MoCp2 adsorbed on Mo(321)
functional: rev-vdW-DF2
remark: this method missed its lab check
formation energy w.r.t. Mo(s) + CH₄(g) + H₂(g): 7.36 eV